Crystal & Symmetry & System & Theory & Remark & Result \\
\hline
SnBiSbTe4 & R3m & sheet, 1 layer & PET-MAD-S 1.6 (machine-learned potential) & doubtful: it includes the strain energy of another functional's geometry & formation energy per atom -0.22 eV/atom \\
cubic Laves phase NbCr2 & - & - & DFT-PBEsol & doubtful & mean density of states in a window of roughly ±0.4 eV centred on E_F 1.022 states/eV per atom \\
Al3NPSb & Cm & (010)-oriented surface, d_slab = 7.3 Å & DFT (r2SCAN) & - & surface energy σ 0.56 J/m2 \\
Janus PtSSe & P3m1 & - & DFT (LDA) & - & mean carrier speed at the Fermi energy 4.043 10⁵ m/s \\
rock-salt MgSe & Fm-3m & (001) surface, 13.6 Å film & PET-OMAD-S (machine-learned potential) & - & surface energy σ 0.38 J/m2 \\
ScAl2N3 & P6_3mc & neutral N-site vacancy (next to 1 Al and 3 Sc), 48-atom simulation cell & r²SCAN+rVV10 & - & computed largest eigenvalue gap in the neighborhood of the Fermi level 1.211 eV; computed energy gap between occupied and unoccupied states 0.257 eV \\
ordered Si0.5Ge2.5N4 & Pm & Sb on the Ge site (site 5 of 5), sublattice concentration 1/10 & DFT (r2SCAN) & - & computed largest eigenvalue gap in the neighborhood of the Fermi level 1.566 eV; computed energy gap between occupied and unoccupied states 0.000 eV \\
CuAu-ordered AlInAs2 & P-4m2 & - & PW91 & - & cell volume per atom 26.2 Å^3/atom \\